Calculated properties

We ran LDA on a neutral Y vacancy in a sheet of YCI (24-atom cell, from the pure elements) and found that its E_f is 5.07 eV.
When a sheet of HfSSe in C2/m (3 layers) is calculated with HSE06@PBE, the ionization potential is 6.14 eV.